Simulation summary

RbNaMn2P2 (space group P4mm); r²SCAN; largest atomic moment: 3.80 μB; magnetisation: 0.00 T; lead of parallel spins over the best other order: -497 meV per magnetic atom
Na4ScO2F3 (space group C2/m); r²SCAN; density: 3.15 g/cm³; energy above competing phases: 71 meV/atom; cohesive energy: 4.61 eV/atom
Cs2PtHg (space group P-3m1); r²SCAN; volume: 40.9 Å³ per atom
Li3Mn4O7 (space group R3); r2SCAN+U; density: 4.54 g/cm³; energy above competing phases: 38 meV/atom